DFT results

Compound & Space group & Case & Method & Remark & Result \\
\hline
TS of H$_{3}$O⁺-assisted aqueous acid hydrolysis of the Zr–O bond in the Zr(OH)$_{3}$–OZr(OH)$_{3}$ cluster model of ZrO$_{2}$ & - & 1 further explicit water, etchant at 1 mol/L, hydrolysis; at this point: Zr-O breaks & ωB97M-V/SMD//B3LYP-D4 & - & Zr-O Wiberg bond order (bond to the leaving group) 0.07; intrinsic atomic orbital charge on the central Zr 1.80 e; intrinsic atomic orbital charge on the leaving O -0.84 e \\
amorphous phase of SrTiO$_{3}$ & - & reaction Ti-O + HCl → Ti-Cl + H-O of one molecule with one Ti-O bond, for cleavage of an individual 1.79 Å Ti–O bond chosen for a low-lying transition state, target Ti bearing 5 O, departing O shared by 2 Ti and 1 Sr at 106° and 157° to that bond & r2SCAN on r2SCAN+rVV10 geometries & the same calculation in r2SCAN+rVV10 missed its lab check on reaction energies; a learned potential made the glass; other bonds change too; the search is unsure in glasses with a metal; the molecule falls apart with no barrier; the attacked bond doesn't fully break & reaction energy (from the free gas and the empty glass, negative if favourable) -0.56 eV \\
monoclinic HfO$_{2}$ & P2$_{1}$/c & Ti$_{Hf}$–F$_{i}$ center, charge -2, spin 1/2, about C1 symmetry, nucleus: Hf with 7 O at 2.04 to 2.25 Å, 3.47 Å from the atom with the most spin & HSE06 & - & net spin on the atom (in its Voronoi cell) 0.001 electrons; net d spin on the atom (in its PAW sphere) 0.001 electrons \\
vapor-phase conversion of SiH$_{3}$OCH$_{3}$ and AlH$_{3}$ into SiH$_{4}$ and AlH$_{2}$(CH$_{3}$O) by exchange of ligands & - & - & PBE0-D3(BJ)//ωB97X-D3(BJ) & not checked against measurements & reaction enthalpy at 298 K -54.6 kJ/mol \\
amorphous In-Ga-Zn oxide (In:Ga:Zn = 3:1:1) & - & O atom (bonded to 2 In, 1 Ga and 1 Zn; 2.71 Å from the defect) at interstitial H (charge -1; as a hydroxyl; nearest metals Zn at 2.3 Å, In at 2.4 Å, In at 2.5 Å, In at 3.0 Å and In at 3.2 Å) & r2SCAN & not checked against measurements; a learned potential made the glass; it may ionize in a larger cell; metals trap two of the electrons, and in HSE06 such forms are almost never as stable as charge +1; without the cell's charged background, about 0.2 eV higher per unit of positive charge; with the core hole its sign may differ & initial-state O 1s binding-energy shift (relative to its element's mean in the defect-free film) 0.21 eV; initial-state O 1s binding-energy shift (relative to the same atom without the defect) -0.08 eV \\
amorphous Ga2O3 & - & O atom (bonded to 3 Ga; 3.76 Å from the defect) at an O vacancy holding two H (charge +2; as one H on metal and a hydroxyl; the missing O was bonded to 3 Ga; nearest metals Ga at 1.7 Å, Ga at 2.1 Å, Ga at 2.9 Å, Ga at 3.3 Å and Ga at 3.4 Å) & r2SCAN & not checked against measurements; a learned potential made the glass; without the cell's charged background, about 0.2 eV higher per unit of positive charge; with the core hole its sign may differ & initial-state O 1s binding-energy shift (relative to its element's mean in the defect-free film) -0.09 eV; initial-state O 1s binding-energy shift (relative to the same atom without the defect) 0.09 eV \\
orthorhombic Hf0.5Zr0.5O2(100) on amorphous SiO2 & - & O vacancy (charge 0; 3.0 Å into the amorphous SiO2 from the interface; nearest its centre are Si at 1.4 Å, Si at 1.4 Å and O at 2.3 Å) in a stack & PBEsol on HSE06 geometries & atoms' shifts narrowly missed their lab check; one small model of the interface; the alloy is an ordered stand-in & initial-state O 1s binding-energy shift caused by the defect (one atom 2.7 Å from the defect's centre) -0.16 eV; initial-state Si 2p binding-energy shift caused by the defect (one atom 3.1 Å from the defect's centre) 0.08 eV; initial-state O 1s binding-energy shift caused by the defect (one atom 3.1 Å from the defect's centre) 0.00 eV; initial-state O 1s binding-energy shift caused by the defect (one atom 3.3 Å from the defect's centre) 0.00 eV; initial-state O 1s binding-energy shift caused by the defect (mean over 3 atoms 3.4 Å from the defect's centre) 0.01 eV; initial-state Si 2p binding-energy shift caused by the defect (one atom 3.4 Å from the defect's centre) -0.02 eV \\
atomic N on the bare (001) surface of monoclinic ZrO$_{2}$ & - & θ = 0.93 nm⁻² & RPBE-D3//r2SCAN+rVV10 & not checked against measurements; distant slab atoms move, so it may depend on the cell's size; the surface is metastable, as it has a lower form; a bond of the surface opens & adsorption energy (negative if bound) -2.32 eV; adsorption energy (against half a free N2 molecule) 2.74 eV \\